| formula | system | method | remark | result |
|---|---|---|---|---|
| non-crystalline Ga-Zn oxide of metal composition Ga:Zn = 2:1 | Zn atom (bonded to 4 O; 3.36 Å from the defect) at an O vacancy (charge 0; the missing O was bonded to 3 Ga; nearest metals Ga at 1.5 Å, Ga at 1.9 Å, Ga at 2.2 Å, Ga at 3.1 Å and Zn at 3.4 Å) | r²SCAN | such values missed their lab check; a learned potential made the glass; includes a lasting rearrangement of the glass | quadrupole coupling C_Q of ⁶⁷Zn 21.6 MHz; field-gradient asymmetry η 0.28 |
| non-crystalline In-Zn oxide of metal composition In:Zn = 1:1 | Zn atom (bonded to 5 O; 3.93 Å from the defect) at interstitial H (charge -1; as H on metal; nearest metals Zn at 1.6 Å, In at 2.0 Å, Zn at 2.4 Å, Zn at 2.7 Å and Zn at 3.1 Å) | LAK on r2SCAN geometries | such values missed their lab check; a learned potential made the glass; usually not the lowest form at this charge; includes a lasting rearrangement of the glass | quadrupole coupling C_Q of ⁶⁷Zn 30.8 MHz |